Simulation summary

Bi$_2$O$_2$Te (I4/mmm) (ε_[110] = -0.5%, uniaxial) was studied in GGA-PBEsol, where its theoretical E$_g$ equals 0.00 eV.
ZrRu$_5$Si$_4$ (P4/mmm) was studied in HISS, where its theoretical E$_g$ equals 0.00 eV.